* Ir(C2H4)2(acac) adsorbed on Ir(211) precovered with 6.6 CH3 per nm², 1.82 nm² cell, acac: acetylacetonate: RPBE//rev-vdW-DF2 (remark: the same calculation in rev-vdW-DF2 missed its lab check on clean surfaces) adsorption energy (negative if bound) 0.41 eV
* one N atom on free-standing graphene with a four-atom hole (one C and its three neighbours): r²SCAN+rVV10 (remark: not checked against measurements; roughly relaxed, and needn't be a minimum or a saddle) energy relative to the free atom (held at the neck of the widest channel) 1.79 eV
* atomic O on the Al/Ru-terminated RuAl(110) surface, the most weakly bound atom of an adsorbed layer of 5.3 O atoms/nm² (4 per cell), with the others left on the surface, most stable site: rev-vdW-DF2 largest displacement of a host atom (in the cell, from all its O atoms together) 0.30 Å, strain energy of the host lattice (in the cell, from all its O atoms together) 0.74 eV
* polar orthorhombic (Pca21) Hf0.5Zr0.5O2 with Sc on 12.5% of the cation sites and Mo on 6.25% of the cation sites, stress-free, one quasi-random Hf13Zr13Sc4Mo2O64 cell: r²SCAN+rVV10 (remark: not checked against measurements) mean optical permittivity 5.08
* tin diffusing along a symmetric Σ3 (112)[1-10] tilt boundary in FCC rhodium: DFT (PBEsol) (remark: the same calculation in r2SCAN missed its lab check) migration barrier of the pair of substitutional Sn and a vacancy on Rh sites (along [1-10]) 1.40 eV, migration barrier of the pair of substitutional Sn and a vacancy on Rh sites (along [11-1]) 1.66 eV, migration barrier of the Sn interstitial or interstitialcy (along [1-10]) 0.90 eV, migration barrier of the Sn interstitial or interstitialcy (along [11-1]) 1.05 eV
* rock-salt phase of AlN containing 2.08 at.% Ti (cation basis) and 2.08 at.% C (anion basis), stress-free, one quasi-random Al47TiCN47 cell: r²SCAN+rVV10 effective coordination number of Al 6.0, mean bond length of Al 2.021 Å, effective coordination number of Ti 5.7, mean bond length of Ti 2.045 Å, effective coordination number of N 6.0, mean bond length of N 2.022 Å
* GaAl3P4 in P-43m, No. 215, Sn substitutional on P, an ordered alloy: hybrid DFT (HSE06) distance from the Sn atom to its nearest neighbour, Ga (charge +2) 2.76 Å, displacement of the Sn atom from the lattice site (charge +2) 0.01 Å, distance from the Sn atom to its nearest neighbour, Al (charge +1) 2.63 Å, displacement of the Sn atom from the lattice site (charge +1) 0.05 Å, distance from the Sn atom to its nearest neighbour, Ga (charge 0) 2.55 Å, displacement of the Sn atom from the lattice site (charge 0) 0.08 Å
* low quartz (SiO2), C substitutional on O neighboring Cu in an interstitial position, in its lowest form at each charge: DD-r²SCAN (remark: the supercell may bias an open shell's anisotropy; not checked against measurements) slope of the formation energy with tensile biaxial strain in the (001) plane (charge 0) -120 meV/%, slope of the formation energy with tensile strain under uniaxial stress along [100] (charge 0, minimum over orientations) -69 meV/%, slope of the formation energy with tensile strain under uniaxial stress along [100] (charge 0, maximum over orientations) -43 meV/%